DFT results

MS-B86bl run on HfZrN2O in I4mm (remark: doubtful: it includes the strain energy of another functional's geometry) finished: energy of mixing from Hf2N2O and Zr2N2O in the I4/mmm structure = 0.863 meV/atom